[DFT (r2SCAN)] Mg2AuAl3 (space group P6_3/mmc, No. 194): theoretical fundamental gap including spin–orbit effects = 0.00 eV
[r²SCAN+rVV10] C7H13NO2 (space group P-1, No. 2): shear elastic modulus = 9.1 GPa, tensile modulus = 22.5 GPa, Poisson ratio (ν) = 0.23, ρ_calc = 1.39 g/cm³, modulus of hydrostatic compression = 10.7 GPa, universal elastic anisotropy index = 2.7
[DFT (r2SCAN)] HfVMo (space group Imma): ε2 at 0.5 eV excluding the intraband (Drude) term = 81, ε2 at 0.75 eV excluding the intraband (Drude) term = 59, ε2 at 1 eV excluding the intraband (Drude) term = 42, ε2 at 1.25 eV excluding the intraband (Drude) term = 36, ε2 at 1.5 eV excluding the intraband (Drude) term = 38, ε2 at 2 eV excluding the intraband (Drude) term = 37
[DFT (r2SCAN)] Y5RuIr2 (space group Pbam, No. 55): DOS at EF = 0.59 per eV per atom
[DFT (r2SCAN)] Zr2Ti5Ni2Al (space group P4/mbm, No. 127): reflectivity for light of wavelength 450 nm = 54 %, reflectivity for light of wavelength 550 nm = 58 %, reflectivity for light of wavelength 633 nm = 59 %, reflectivity for light of wavelength 650 nm = 59 %
[DFT (r2SCAN)] La5YN5 (space group C2/m, No. 12): 46 component of the elastic stiffness tensor in Voigt notation = 1.2 GPa
[DFT (r2SCAN)] Sc13Ag2 (space group P-1): 3d-projected electron count per Sc site in the occupied bands = 1.9, barycentre of the filled part of the Sc 3d band referenced to the Fermi energy = -0.88 eV, 4d-projected electron count per Ag site in the occupied bands = 9.7, barycentre of the filled part of the Ag 4d band referenced to the Fermi energy = -5.23 eV
[DFT (r2SCAN)] Ca2Cu4ZnSi3 (space group P-4m2, No. 115): optical dielectric constant (real part, 633 nm) = -8.0, ε2 at 633 nm = 11
[DFT (r2SCAN)] Li2Mg2(SO4)3 (space group Pbcn, No. 60): 3p-projected electron count per S site in the occupied bands = 1.2, occupied S 3p band center relative to the valence band maximum = -6.30 eV, 2p-projected electron count per O site in the occupied bands = 5.0, occupied O 2p band center relative to the valence band maximum = -2.99 eV
[DFT (r2SCAN)] ScMn2C2 (space group Fddd, No. 70): μ_Sc = -0.05 Bohr magnetons, μ_Mn = 1.23 Bohr magnetons, μ_C = -0.12 Bohr magnetons
[DFT (r2SCAN)] Sr5Si2N6 (space group C2/c): volume = 16.6 Å^3/atom
[DFT (r2SCAN)] HfWCr4 (space group F-43m, No. 216): Drude plasma energy ħΩ_p = 4.09 eV, vF,rms = 3.24 ×10⁵ m/s, product of electrical resistivity ρ and carrier mean free path λ = 10.4 ×10⁻¹⁶ Ω m²
[DFT (r2SCAN)] ordered Ta0.375Nb0.625 (space group P4/mmm, No. 123): position of the reflectivity dip = 580 nm, reflectance at the dip minimum = 46 %
[DFT (r2SCAN)] Cs2Tl2IrO4 (space group C2/m, No. 12): ⟨μ_spin(Ir)⟩ including induced moments = 2.91 Bohr magnetons
[DFT (r2SCAN)] Fr2HgF6 (space group Fm-3m, No. 225): energy above the ground-state hull = 0.0 meV atom⁻¹, ρ_calc = 6.21 g/cm³, formation enthalpy with spin-orbit coupling = -1.994 eV/atom
[r²SCAN + spin-orbit coupling] Cs2ZnSe2 (space group Ibam): valence-band spin splitting = 0.00 meV, spin-splitting parameter α of the valence band = 0.00 eV Å, spin-orbit-induced spin splitting in the conduction band = 0.00 meV, spin-splitting coefficient αCB = 0.00 eV Å